Calculated properties

Within rev-vdW-DF2, NH3 on N(CH3)2/Mo(110) at a precoverage of 4.5 N(CH3)2/nm² (slab cell with a surface area of 1.12 nm²) (remark: this method missed its lab check on clean surfaces; the layer rearranges into a higher form than its reference, and a lower one may exist) is found to have an adsorption energy ΔE_ads (exothermic negative) of -0.50 eV and an adsorption energy penalty vs. the clean surface (positive = weaker binding) of 0.62 eV.
Within scalar-relativistic r²SCAN, an isolated Kr⁰–Pd⁰ atom pair (lowest-lying state found, taken as positive with the positive pole at Pd) is found to have a μ(R = 2.2 Å) of -0.05 D and a μ(R = 2.4 Å) of -0.29 D.
An O atom (bonded to 4 In; 2.61 Å from the defect) at an O vacancy holding one H (charge -1; as H on metal; the missing O was bonded to 3 In and 1 Ga; nearest metals In at 1.8 Å, In at 2.4 Å, Ga at 2.6 Å, In at 3.5 Å and In at 3.6 Å) in amorphous multicomponent oxide with In, Ga and Zn cations in a mole ratio of 2:1:1 was studied in HSE06 on r²SCAN geometries (remark: such values missed their lab check; a learned potential made the glass; it may ionize in a larger cell; metals trap two of the electrons, and in HSE06 such forms are almost never as stable as charge +1; includes a lasting rearrangement of the glass), where its electric quadrupole coupling constant C_Q of the O-17 nucleus equals 2.98 MHz.
Within rev-vdW-DF2 on r²SCAN+rVV10 geometries, one CO2 molecule in amorphous SiBCN with 8% H (modelled as Si28B24N54C8H10) (at one cell's bottleneck, centred 2.43 Å from the nearest atom of the undisturbed glass, closest contact O to H 1.92 Å) (remark: not checked against measurements; the glass is a bond-switching model; for the intact gas, which may also react with the glass; the gas reacts beyond the saddle) is found to have a percolation barrier for permeation through the glass, measured from the free gas of 0.59 eV and a bottleneck energy of the easiest diffusion path through the glass, relative to the most stable site of 1.13 eV.
the gas-phase protolysis CoCp(CO)2 + N2H4 → Co(NH2NH)(CO)2 + CpH was studied in PBE0-D3(BJ)//ωB97X-D3(BJ) (remark: the same calculation in ωB97M-V missed its lab check on transition metals' reaction enthalpies), where its enthalpy change of the reaction at 298 K equals 108.4 kJ mol⁻¹.
Within GGA-PBEsol, Pca2₁ HfO2 with Ce on 12.5% of the cation sites, clustered on neighbouring sites (Hf28Ce4O64 cell at zero stress, coherent polarization reversal in which polar layers become spacers and vice versa) (remark: the same calculation in r2SCAN+rVV10 missed its lab check; another path to the same state is lower; real films switch at far lower fields) is found to have an Ec,int from the path's maximum slope, forward direction of 13.7 MV/cm and an intrinsic coercive field for backward switching, from the steepest slope of the energy path of 12.7 MV/cm.
Within binary-encounter-Bethe (BEB) theory on Hartree-Fock orbitals with an ωB97M-V threshold, gaseous Ca(OH)2 (name: dihydroxocalcium) (remark: not checked against measurements) is found to have a 10 eV total electron ionisation (EI) cross-section of 0.0370 Å², a 12 eV total electron ionisation (EI) cross-section of 0.510 Å², a 15 eV total electron ionisation (EI) cross-section of 1.50 Å², a 20 eV total electron ionisation (EI) cross-section of 3.08 Å², a 30 eV total electron ionisation (EI) cross-section of 5.13 Å² and a 50 eV total electron ionisation (EI) cross-section of 6.84 Å².
Cu at the Σ11 (113)[1-10] symmetric tilt grain boundary of fcc Ir (Γ = 1/0.86 atoms/nm²) was studied in r2SCAN meta-GGA (remark: only its sign was checked against measurements), where its Rice-Wang change in work of separation per solute atom, solute at its most stable site on either fracture surface (negative if embrittling) equals -0.68 eV and its ΔW_sep (solute at its lowest-energy fracture-surface site) equals -0.13 J/m^2.